First-principles data

orthorhombic calcium stannate | ensemble Monte Carlo (on r²SCAN's valleys corrected by HSE06) | maximum electron drift velocity: 2.02 10⁷ cm/s | field required for 90% of maximum electron velocity: 460 kV/cm | μe along the field (Monte Carlo): 110 cm² V⁻¹ s⁻¹ | mean electron energy ⟨E⟩ (F = 300 kV/cm): 0.085 eV | average electron velocity over the first 50 nm at 300 kV/cm: 1.35 10⁷ cm/s | electron drift velocity at 300 kV/cm: 1.39 10⁷ cm/s
InNbO4 (P2/c), bands: hse06, direction: fastest, kelvin: 300, field: 300, length: 50, height: 0.6 | ensemble Monte Carlo (on r²SCAN's valleys corrected by HSE06, with an input set by hand) (remark: with an input chosen by hand, with couplings borrowed from higher states) | maximum electron drift velocity: 1.27 10⁷ cm/s | field required for 90% of maximum electron velocity: 1100 kV/cm | relative decrease in electron velocity between the peak-velocity field and twice that field: 20 % | electron drift velocity at 300 kV/cm: 0.64 10⁷ cm/s | mean electron energy ⟨E⟩ (F = 300 kV/cm): 0.055 eV | average electron velocity over the first 50 nm at 300 kV/cm: 0.63 10⁷ cm/s
Ba₃O₄Zn (P2₁/m, No. 11), bands: hse06, direction: fastest, kelvin: 300, field: 20, length: 50 | ensemble Monte Carlo (on r²SCAN's valleys corrected by HSE06) | maximum electron drift velocity: 1.47 10⁷ cm/s | field required for 90% of maximum electron velocity: 360 kV/cm | field E_peak of maximum electron drift velocity: 530 kV/cm | relative decrease in electron velocity between the peak-velocity field and twice that field: 29 % | electron drift velocity at 20 kV/cm: 0.163 10⁷ cm/s | mean electron energy ⟨E⟩ (F = 20 kV/cm): 0.043 eV
Cd₂MgTe₃ (Cc, No. 9), bands: r2scan, direction: fastest, kelvin: 300, field: 100, length: 50 | Monte Carlo on r²SCAN's valleys | maximum electron drift velocity: 1.38 10⁷ cm/s | field required for 90% of maximum electron velocity: 19 kV/cm | field E_peak of maximum electron drift velocity: 24 kV/cm | relative decrease in electron velocity between the peak-velocity field and twice that field: 33 % | electron drift velocity at 100 kV/cm: 0.63 10⁷ cm/s | mean electron energy ⟨E⟩ (F = 100 kV/cm): 0.855 eV
InVO₄ (indium vanadate) (Cmcm, No. 63) | ensemble Monte Carlo (on r²SCAN's valleys corrected by HSE06) | maximum electron drift velocity: 0.62 10⁷ cm/s | field required for 90% of maximum electron velocity: 1200 kV/cm | μe along the field (Monte Carlo): 14 cm² V⁻¹ s⁻¹ | mean electron energy ⟨E⟩ (F = 300 kV/cm): 0.060 eV | average electron velocity over the first 50 nm at 300 kV/cm: 0.30 10⁷ cm/s | electron drift velocity at 300 kV/cm: 0.30 10⁷ cm/s
cubic BAs (F-43m), bands: hse06, direction: fastest, kelvin: 300, field: 100, length: 50 | ensemble Monte Carlo (on r²SCAN's valleys corrected by HSE06) (remark: with couplings borrowed from higher states) | maximum electron drift velocity: 1.02 10⁷ cm/s | field required for 90% of maximum electron velocity: 33 kV/cm | relative decrease in electron velocity between the peak-velocity field and twice that field: 4 % | electron drift velocity at 100 kV/cm: 1.01 10⁷ cm/s | mean electron energy ⟨E⟩ (F = 100 kV/cm): 0.313 eV | average electron velocity over the first 50 nm at 100 kV/cm: 1.43 10⁷ cm/s
Ga₄P₃Sb (P4̄3m, No. 215) | ensemble Monte Carlo (on r²SCAN's valleys corrected by HSE06) | maximum electron drift velocity: 1.514 10⁷ cm/s | average electron velocity over the first 50 nm at 100 kV/cm: 2.54 10⁷ cm/s | electron drift velocity at 100 kV/cm: 0.79 10⁷ cm/s
monoclinic gallium oxide, bands: hse06, direction: fastest, kelvin: 300, field: 20, length: 50, mass: 0.4, deformation: 0.66 | ensemble Monte Carlo (on r²SCAN's valleys corrected by HSE06, with an input set by hand) (remark: with an input chosen by hand) | maximum electron drift velocity: 2.15 10⁷ cm/s | field required for 90% of maximum electron velocity: 520 kV/cm | field E_peak of maximum electron drift velocity: 680 kV/cm | relative decrease in electron velocity between the peak-velocity field and twice that field: 32 % | electron drift velocity at 20 kV/cm: 0.256 10⁷ cm/s | mean electron energy ⟨E⟩ (F = 20 kV/cm): 0.041 eV
NaInSe2 (R-3m) | ensemble Monte Carlo (on r²SCAN's valleys corrected by HSE06) | maximum electron drift velocity: 0.94 10⁷ cm/s | field required for 90% of maximum electron velocity: 100 kV/cm | μe along the field (Monte Carlo): 100 cm² V⁻¹ s⁻¹ | mean electron energy ⟨E⟩ (F = 100 kV/cm): 0.122 eV | average electron velocity over the first 50 nm at 100 kV/cm: 0.81 10⁷ cm/s | electron drift velocity at 100 kV/cm: 0.84 10⁷ cm/s
CuKSe₃Zr (Cmcm, No. 63) | ensemble Monte Carlo (on r²SCAN's valleys corrected by HSE06) (remark: with imaginary phonons left out, with couplings borrowed from higher states, still rising where the simulation ends) | maximum electron drift velocity: 0.62 10⁷ cm/s
YAlSe3 (Pm) | ensemble Monte Carlo (on r²SCAN's valleys corrected by HSE06) (remark: still rising where the simulation ends) | maximum electron drift velocity: 1.08 10⁷ cm/s
Ag₂BeS₄Sn (I4̄, No. 82), bands: hse06, direction: fastest, kelvin: 300, field: 20, length: 50 | ensemble Monte Carlo (on r²SCAN's valleys corrected by HSE06) | maximum electron drift velocity: 1.60 10⁷ cm/s | field required for 90% of maximum electron velocity: 46 kV/cm | field E_peak of maximum electron drift velocity: 66 kV/cm | relative decrease in electron velocity between the peak-velocity field and twice that field: 23 % | electron drift velocity at 20 kV/cm: 0.843 10⁷ cm/s | mean electron energy ⟨E⟩ (F = 20 kV/cm): 0.055 eV
Sr3Ga2O6 (Cmc21), bands: hse06, direction: fastest, kelvin: 300, field: 20, length: 50 | ensemble Monte Carlo (on r²SCAN's valleys corrected by HSE06) | maximum electron drift velocity: 1.79 10⁷ cm/s | field required for 90% of maximum electron velocity: 480 kV/cm | electron drift velocity at 20 kV/cm: 0.135 10⁷ cm/s | mean electron energy ⟨E⟩ (F = 20 kV/cm): 0.041 eV | average electron velocity over the first 50 nm at 20 kV/cm: 0.13 10⁷ cm/s | μe along the field (Monte Carlo): 70 cm² V⁻¹ s⁻¹
Cd₂GaLiS₄ (I4̄2m, No. 121) | ensemble Monte Carlo (on r²SCAN's valleys corrected by HSE06) | maximum electron drift velocity: 1.74 10⁷ cm/s | average electron velocity over the first 50 nm at 100 kV/cm: 1.60 10⁷ cm/s | electron drift velocity at 100 kV/cm: 1.73 10⁷ cm/s
CdAs₂ (cadmium diarsenide) (I4₁22, No. 98), bands: hse06, direction: fastest, kelvin: 300, field: 100, length: 50, height: 0.31 | ensemble Monte Carlo (on r²SCAN's valleys corrected by HSE06, with an input set by hand) (remark: with an input chosen by hand, still rising where the simulation ends) | maximum electron drift velocity: 0.74 10⁷ cm/s
Ga₂GeS (I4̄2d, No. 122), bands: hse06, direction: fastest, kelvin: 300, field: 100, length: 50, deformation: 1.5 | ensemble Monte Carlo (on r²SCAN's valleys corrected by HSE06, with an input set by hand) (remark: with an input chosen by hand) | maximum electron drift velocity: 1.79 10⁷ cm/s | field required for 90% of maximum electron velocity: 7.7 kV/cm | field E_peak of maximum electron drift velocity: 11 kV/cm | relative decrease in electron velocity between the peak-velocity field and twice that field: 29 % | electron drift velocity at 100 kV/cm: 0.88 10⁷ cm/s | mean electron energy ⟨E⟩ (F = 100 kV/cm): 0.563 eV
MgGeP2 (I-42d), bands: hse06, direction: fastest, kelvin: 300, field: 100, length: 50, screening: 0.0169, height: 0.09 | ensemble Monte Carlo (on r²SCAN's valleys corrected by HSE06, with an input set by hand) (remark: with an input chosen by hand) | maximum electron drift velocity: 0.50 10⁷ cm/s | field required for 90% of maximum electron velocity: 43 kV/cm | relative decrease in electron velocity between the peak-velocity field and twice that field: 3 % | electron drift velocity at 100 kV/cm: 0.50 10⁷ cm/s | mean electron energy ⟨E⟩ (F = 100 kV/cm): 0.099 eV | average electron velocity over the first 50 nm at 100 kV/cm: 0.52 10⁷ cm/s
Bi₂CaSe₄ (R3̄m, No. 166), bands: hse06, direction: fastest, kelvin: 300, field: 100, length: 50, deformation: 0.5 | ensemble Monte Carlo (on r²SCAN's valleys corrected by HSE06, with an input set by hand) (remark: with an input chosen by hand) | maximum electron drift velocity: 0.87 10⁷ cm/s | field required for 90% of maximum electron velocity: 52 kV/cm | electron drift velocity at 100 kV/cm: 0.81 10⁷ cm/s | mean electron energy ⟨E⟩ (F = 100 kV/cm): 0.301 eV | average electron velocity over the first 50 nm at 100 kV/cm: 1.11 10⁷ cm/s | μe along the field (Monte Carlo): 190 cm² V⁻¹ s⁻¹
ZnGeAsP (Cc), bands: hse06, direction: fastest, kelvin: 300, field: 100, length: 50 | ensemble Monte Carlo (on r²SCAN's valleys corrected by HSE06) | maximum electron drift velocity: 0.884 10⁷ cm/s | field required for 90% of maximum electron velocity: 12 kV/cm | relative decrease in electron velocity between the peak-velocity field and twice that field: 7 % | electron drift velocity at 100 kV/cm: 0.71 10⁷ cm/s | mean electron energy ⟨E⟩ (F = 100 kV/cm): 0.224 eV | average electron velocity over the first 50 nm at 100 kV/cm: 1.00 10⁷ cm/s
Ga2TeSe2 (I41md), bands: hse06, direction: fastest, kelvin: 300, field: 100, length: 50, mass: 0.25 | ensemble Monte Carlo (on r²SCAN's valleys corrected by HSE06, with an input set by hand) (remark: with an input chosen by hand) | maximum electron drift velocity: 0.66 10⁷ cm/s | field required for 90% of maximum electron velocity: 44 kV/cm | relative decrease in electron velocity between the peak-velocity field and twice that field: 13 % | electron drift velocity at 100 kV/cm: 0.63 10⁷ cm/s | mean electron energy ⟨E⟩ (F = 100 kV/cm): 0.145 eV | average electron velocity over the first 50 nm at 100 kV/cm: 0.72 10⁷ cm/s
Ca2CdSe3 (Cc), bands: hse06, direction: fastest, kelvin: 300, field: 100, length: 50, alpha: 1.8 | ensemble Monte Carlo (on r²SCAN's valleys corrected by HSE06, with an input set by hand) (remark: with an input chosen by hand) | maximum electron drift velocity: 1.05 10⁷ cm/s | field required for 90% of maximum electron velocity: 93 kV/cm | field E_peak of maximum electron drift velocity: 130 kV/cm | relative decrease in electron velocity between the peak-velocity field and twice that field: 27 % | electron drift velocity at 100 kV/cm: 0.98 10⁷ cm/s | mean electron energy ⟨E⟩ (F = 100 kV/cm): 0.126 eV
Ag₂AlGaO₄ (P3̄m1, No. 164) | ensemble Monte Carlo (on r²SCAN's valleys corrected by HSE06) (remark: still rising where the simulation ends) | maximum electron drift velocity: 2.34 10⁷ cm/s
AgInMgSe₃ (C222₁, No. 20), bands: hse06, direction: fastest, kelvin: 300, field: 100, length: 50, screening: 0.06 | ensemble Monte Carlo (on r²SCAN's valleys corrected by HSE06, with an input set by hand) (remark: with an input chosen by hand) | maximum electron drift velocity: 1.74 10⁷ cm/s | field required for 90% of maximum electron velocity: 31 kV/cm | average electron velocity over the first 50 nm at 100 kV/cm: 2.80 10⁷ cm/s | μe along the field (Monte Carlo): 620 cm² V⁻¹ s⁻¹
CaAl2S4 (R-3m) | ensemble Monte Carlo (on r²SCAN's valleys corrected by HSE06) (remark: still rising where the simulation ends) | maximum electron drift velocity: 1.364 10⁷ cm/s
chalcopyrite As₂BeSi (I4̄2d, No. 122), bands: hse06, direction: fastest, kelvin: 300, field: 100, length: 50, deformation: 0.7 | ensemble Monte Carlo (on r²SCAN's valleys corrected by HSE06, with an input set by hand) (remark: with an input chosen by hand) | maximum electron drift velocity: 1.25 10⁷ cm/s | field required for 90% of maximum electron velocity: 29 kV/cm | relative decrease in electron velocity between the peak-velocity field and twice that field: 8 % | electron drift velocity at 100 kV/cm: 1.19 10⁷ cm/s | mean electron energy ⟨E⟩ (F = 100 kV/cm): 0.271 eV | average electron velocity over the first 50 nm at 100 kV/cm: 1.56 10⁷ cm/s
chalcopyrite As₂BeGe, bands: hse06, direction: fastest, kelvin: 300, field: 100, length: 50, height: 0.6 | ensemble Monte Carlo (on r²SCAN's valleys corrected by HSE06, with an input set by hand) (remark: with an input chosen by hand) | maximum electron drift velocity: 0.78 10⁷ cm/s | field required for 90% of maximum electron velocity: 23 kV/cm | relative decrease in electron velocity between the peak-velocity field and twice that field: 10 % | electron drift velocity at 100 kV/cm: 0.68 10⁷ cm/s | mean electron energy ⟨E⟩ (F = 100 kV/cm): 0.305 eV | average electron velocity over the first 50 nm at 100 kV/cm: 1.11 10⁷ cm/s
Mg₄O₅Zn (C2/m, No. 12) | ensemble Monte Carlo (on r²SCAN's valleys corrected by HSE06) | maximum electron drift velocity: 2.42 10⁷ cm/s | field required for 90% of maximum electron velocity: 560 kV/cm | μe along the field (Monte Carlo): 250 cm² V⁻¹ s⁻¹ | mean electron energy ⟨E⟩ (F = 300 kV/cm): 0.081 eV | average electron velocity over the first 50 nm at 300 kV/cm: 1.60 10⁷ cm/s | electron drift velocity at 300 kV/cm: 1.64 10⁷ cm/s
Ba₃La₄O₉ (R3, No. 146) | ensemble Monte Carlo (on r²SCAN's valleys corrected by HSE06) (remark: still rising where the simulation ends) | maximum electron drift velocity: 1.08 10⁷ cm/s
SrZn2As2 (P-3m1), bands: hse06, direction: fastest, kelvin: 300, field: 100, length: 50, height: 0.375 | ensemble Monte Carlo (on r²SCAN's valleys corrected by HSE06, with an input set by hand) (remark: with an input chosen by hand, with couplings borrowed from higher states) | maximum electron drift velocity: 1.47 10⁷ cm/s | field required for 90% of maximum electron velocity: 20 kV/cm | relative decrease in electron velocity between the peak-velocity field and twice that field: 19 % | electron drift velocity at 100 kV/cm: 0.94 10⁷ cm/s | mean electron energy ⟨E⟩ (F = 100 kV/cm): 0.732 eV | average electron velocity over the first 50 nm at 100 kV/cm: 3.30 10⁷ cm/s
Hg₂S₃Zn (Cmc2₁, No. 36), bands: hse06, direction: fastest, kelvin: 300, field: 100, length: 50, deformation: 3 | ensemble Monte Carlo (on r²SCAN's valleys corrected by HSE06, with an input set by hand) (remark: with an input chosen by hand) | maximum electron drift velocity: 1.71 10⁷ cm/s | field required for 90% of maximum electron velocity: 28 kV/cm | field E_peak of maximum electron drift velocity: 39 kV/cm | relative decrease in electron velocity between the peak-velocity field and twice that field: 25 % | electron drift velocity at 100 kV/cm: 1.08 10⁷ cm/s | mean electron energy ⟨E⟩ (F = 100 kV/cm): 0.820 eV
K2GeAs2 (Ibam), bands: hse06, direction: fastest, kelvin: 300, field: 40, length: 50, mass: 0.4 | ensemble Monte Carlo (on r²SCAN's valleys corrected by HSE06, with an input set by hand) (remark: with an input chosen by hand, with couplings borrowed from higher states, still rising where the simulation ends) | maximum electron drift velocity: 0.27 10⁷ cm/s
Al₄As₃Sb (P4̄3m, No. 215), bands: hse06, direction: fastest, kelvin: 300, field: 100, length: 50, deformation: 0.5 | ensemble Monte Carlo (on r²SCAN's valleys corrected by HSE06, with an input set by hand) (remark: with an input chosen by hand) | maximum electron drift velocity: 1.73 10⁷ cm/s | field required for 90% of maximum electron velocity: 22 kV/cm | relative decrease in electron velocity between the peak-velocity field and twice that field: 19 % | electron drift velocity at 100 kV/cm: 1.22 10⁷ cm/s | mean electron energy ⟨E⟩ (F = 100 kV/cm): 1.013 eV | average electron velocity over the first 50 nm at 100 kV/cm: 2.60 10⁷ cm/s